DFT results

tetragonal CoZnGe (P4/nmm); r²SCAN; net magnetic moment μ 0.00 μB/atom
orthorhombic Na2Hg3S4 (Pbca); r²SCAN; net magnetic moment μ 0.00 μB/atom
Ba2Be3B2O8 (R32); r²SCAN; net magnetic moment μ 0.00 μB/atom
hexagonal CuIrO2 (P63/mmc); r²SCAN; net magnetic moment μ 0.00 μB/atom
tetragonal DyCo2B2 (I4/mmm); r²SCAN (remark: 4f moments left out); net magnetic moment μ 0.00 μB/atom
Hf3Si7 (Cmcm); r²SCAN; net magnetic moment μ 0.00 μB/atom
trigonal Tl2SnF6 (P-3m1); r2SCAN+rVV10; net magnetic moment μ 0.00 μB/atom
beta-molybdenum digermanide; GGA-PBE; net magnetic moment μ 0.00 μB/atom
CsPt2Zn (P63/mmc); GGA-PBE; net magnetic moment μ 0.00 μB/atom
HgTh(AsO4)2 (I-4m2); r2SCAN+rVV10; net magnetic moment μ 0.00 μB/atom
monoclinic ZnAlF5 (C2/c); r²SCAN; net magnetic moment μ 0.00 μB/atom
orthorhombic La2Pt2InSnGe2 (Pmmn); r²SCAN; net magnetic moment μ 0.00 μB/atom
monoclinic Zr7Pd13 (C2/m); r²SCAN; net magnetic moment μ 0.00 μB/atom
rhombohedral ScGa3O6 (R3); r²SCAN; net magnetic moment μ 0.00 μB/atom
CsPt2Si (R-3m); GGA-PBE; net magnetic moment μ 0.00 μB/atom
monoclinic AgPaTe3 (Cm); r2SCAN+rVV10 (remark: the magnetic order is undecided); net magnetic moment μ 0.00 μB/atom
trigonal ScAlCO (P3m1); r2SCAN+rVV10; net magnetic moment μ 0.00 μB/atom
CaFe2O4-type BaEr2O4; r²SCAN (remark: 4f moments left out); net magnetic moment μ 0.00 μB/atom
β-Mg3As2 (P-3m1); r²SCAN; net magnetic moment μ 0.00 μB/atom
HfCu2Si2 (Cmcm); r²SCAN; net magnetic moment μ 0.00 μB/atom
hexagonal Li3N (lithium nitride) (P63/m); r²SCAN; net magnetic moment μ 0.00 μB/atom
InTe (Fm-3m); GGA-PBE; net magnetic moment μ 0.00 μB/atom
orthorhombic Ba4La2Bi3 (Fmmm); GGA-PBE; net magnetic moment μ 0.00 μB/atom
orthorhombic Hf3Be4H (Imm2); r²SCAN; net magnetic moment μ 0.00 μB/atom